DFT results

formula, symmetry, method, ΔE_f [eV/atom]
Mg4HfN4, Pnnm, r2SCAN, -1.19
Y2CoVN4, P21/c, r2SCAN, -1.26